Simulation summary

* the gas-phase reaction Si(CH3)2(N(CH3)2)2 + SiF(OSiH3)3 → SiF(CH3)2(N(CH3)2) + Si(OSiH3)3(N(CH3)2), second reactant: a molecular model of a fluoride; surface modeled: silica: ωB97X-D3(BJ) entropy of activation at 298 K and 1 bar (singlet pathway, from separated reactants) -241.2 J/(mol K), zero-point energy of the singlet transition state relative to the separated reactants 12.3 kJ mol⁻¹
* the gas-phase abstraction Ru(EtCp)2 + OH → Ru(cyclo[C(CHCH3)CHCHCHCH])(EtCp) + H2O: ωB97X-D3(BJ) activation entropy at 298 K and 1 bar relative to the separated reactants on the doublet surface -140.7 J/(mol K), ZPE contribution to ΔH‡ relative to the separated reactants on the doublet surface -1.8 kJ mol⁻¹
* gas-phase protolytic ligand exchange between TaCl5 and (CH3)2NNH2 forming Ta(CH3N(CH3)NH)Cl4 and HCl: ωB97X-D3(BJ) entropy of activation at 298 K and 1 bar (singlet pathway, from separated reactants) -186.7 J/(mol K), zero-point energy of the singlet transition state relative to the separated reactants -8.0 kJ mol⁻¹
* protonolysis reaction SiH2I2(g) + HI(g) → SiHI3(g) + H2(g): ωB97X-D3(BJ) entropy of activation at 298 K and 1 bar (singlet pathway, from separated reactants) -134.4 J/(mol K), zero-point energy of the singlet transition state relative to the separated reactants 2.2 kJ mol⁻¹
* the gas-phase reaction HfCpCl3 + HOSiH2OSiH2OH → Hf(OSiH2OSiH2OH)CpCl2 + HCl, second reactant: a molecular model of a pair of neighbouring silanols; surface modeled: silica: ωB97X-D3(BJ) (remark: another of the model's groups binds in the highest saddle, which may lie too low) entropy of activation at 298 K and 1 bar (singlet pathway, from separated reactants) -239.6 J/(mol K), zero-point energy of the singlet transition state relative to the separated reactants -1.4 kJ mol⁻¹
* gas-phase reaction HfCp2Cl2 + C6H5OH → Hf(OC6H5)CpCl2 + CpH, second reactant: a molecular model of a phenolic hydroxyl; surface modeled: an oxidised carbon mask, or a resist: ωB97X-D3(BJ) entropy of activation at 298 K and 1 bar (singlet pathway, from separated reactants) -188.0 J/(mol K), zero-point energy of the singlet transition state relative to the separated reactants -13.6 kJ mol⁻¹
* gas-phase reaction Hf(CH3O)(MeCp)2(CH3) + HOSiH2OSiH2OH → Hf(OSiH2OSiH2OH)(MeCp)2(CH3) + CH3OH, second reactant: a molecular model of a pair of neighbouring silanols; surface modeled: silica: ωB97X-D3(BJ) entropy of activation at 298 K and 1 bar (singlet pathway, from separated reactants) -245.3 J/(mol K), zero-point energy of the singlet transition state relative to the separated reactants 4.6 kJ mol⁻¹
* the gas-phase protolysis Zn(C2H5)2 + HCl → Zn(C2H5)Cl + C2H6: ωB97X-D3(BJ) entropy of activation at 298 K and 1 bar (singlet pathway, from separated reactants) -138.3 J/(mol K), zero-point energy of the singlet transition state relative to the separated reactants 0.1 kJ mol⁻¹
* protonolysis reaction TiCl4(g) + CH3OH(g) → Ti(CH3O)Cl3(g) + HCl(g): ωB97X-D3(BJ) entropy of activation at 298 K and 1 bar (singlet pathway, from separated reactants) -141.9 J/(mol K), zero-point energy of the singlet transition state relative to the separated reactants -10.1 kJ mol⁻¹
* protonolysis reaction Rh(CH2CHCH2)(CO)2(g) + N2H4(g) → Rh(NH2NH)(CO)2(g) + CH3CHCH2(g): ωB97X-D3(BJ) entropy of activation at 298 K and 1 bar (singlet pathway, from separated reactants) -164.5 J/(mol K), zero-point energy of the singlet transition state relative to the separated reactants -7.2 kJ mol⁻¹
* the gas-phase abstraction Ru(PhEt)(chd) + OH → Ru(cyclo[C(CH2CH2)CHCHCHCHCH])(chd) + H2O, PhEt: ethylbenzene, chd: 1,3-cyclohexadiene: ωB97X-D3(BJ) activation entropy at 298 K and 1 bar relative to the separated reactants on the doublet surface -152.6 J/(mol K), ZPE contribution to ΔH‡ relative to the separated reactants on the doublet surface -4.1 kJ mol⁻¹
* formation of SiH(CH3)2(N(CH3)2) and AlH2(CH3) by gas-phase ligand metathesis of Si(CH3)3(N(CH3)2) with AlH3: ωB97X-D3(BJ) entropy of activation at 298 K and 1 bar (singlet pathway, from separated reactants) -194.1 J/(mol K), zero-point energy of the singlet transition state relative to the separated reactants 17.8 kJ mol⁻¹
* protonolysis reaction MoO2Cl2(g) + N2H4(g) → MoO2(NH2NH)Cl(g) + HCl(g): ωB97X-D3(BJ) entropy of activation at 298 K and 1 bar (singlet pathway, from separated reactants) -176.2 J/(mol K), zero-point energy of the singlet transition state relative to the separated reactants 0.7 kJ mol⁻¹
* ligand redistribution TaF5(g) + SiH(CH3)3(g) → TaHF4(g) + SiF(CH3)3(g): ωB97X-D3(BJ) entropy of activation at 298 K and 1 bar (singlet pathway, from separated reactants) -164.2 J/(mol K), zero-point energy of the singlet transition state relative to the separated reactants 4.3 kJ mol⁻¹
* gas-phase abstraction Ir(EtCp)(chd) + CH3 → Ir(cyclo[CH2CHCHCHCHCH])(EtCp) + CH4, chd: 1,3-cyclohexadiene: ωB97X-D3(BJ) activation entropy at 298 K and 1 bar relative to the separated reactants on the doublet surface -144.3 J/(mol K), ZPE contribution to ΔH‡ relative to the separated reactants on the doublet surface -3.0 kJ mol⁻¹
* gas-phase silylation Rh(EtCp)(CO)2 + SiH4 → Rh(SiH3)(CO)2 + EtCpH, EtCpH: 1-ethylcyclopentadiene: ωB97X-D3(BJ) entropy of activation at 298 K and 1 bar (singlet pathway, from separated reactants) -136.8 J/(mol K), zero-point energy of the singlet transition state relative to the separated reactants -2.5 kJ mol⁻¹
* oxidative addition PtCl2(CO)2(g) + SiH2Cl2(g) → Pt(SiH2Cl)Cl3(CO)2(g): ωB97X-D3(BJ) entropy of activation at 298 K and 1 bar (singlet pathway, from separated reactants) -172.6 J/(mol K), zero-point energy of the singlet transition state relative to the separated reactants 1.1 kJ mol⁻¹
* gas-phase protolysis CoCp2 + HCOOH → Co(HCOO)Cp + CpH: ωB97X-D3(BJ) activation entropy at 298 K and 1 bar relative to the separated reactants on the doublet surface -163.3 J/(mol K), ZPE contribution to ΔH‡ relative to the separated reactants on the doublet surface -7.9 kJ mol⁻¹
* the gas-phase silylation TaBr5 + SiH4 → Ta(SiH3)Br4 + HBr: ωB97X-D3(BJ) entropy of activation at 298 K and 1 bar (singlet pathway, from separated reactants) -122.0 J/(mol K), zero-point energy of the singlet transition state relative to the separated reactants -2.6 kJ mol⁻¹
* gas-phase ligand exchange Si(CH3)3(N(CH3)2) + Si2H6 → SiH(CH3)3 + CH3N(CH3)SiH2SiH3: ωB97X-D3(BJ) entropy of activation at 298 K and 1 bar (singlet pathway, from separated reactants) -192.7 J/(mol K), zero-point energy of the singlet transition state relative to the separated reactants 10.9 kJ mol⁻¹
* gas-phase reaction H2O + cyclo[OSiH2OSiH2OSiH2OSiH2] → HOSiH2OSiH2OSiH2OSiH2OH, second reactant: a molecular model of a siloxane ring of four Si; surface modeled: silica: ωB97X-D3(BJ) entropy of activation at 298 K and 1 bar (singlet pathway, from separated reactants) -151.7 J/(mol K), zero-point energy of the singlet transition state relative to the separated reactants 2.6 kJ mol⁻¹
* gas-phase silylation reaction BCl3 + Si2Cl6 → BCl2SiCl3 + SiCl4: ωB97X-D3(BJ) entropy of activation at 298 K and 1 bar (singlet pathway, from separated reactants) -188.3 J/(mol K), zero-point energy of the singlet transition state relative to the separated reactants 0.9 kJ mol⁻¹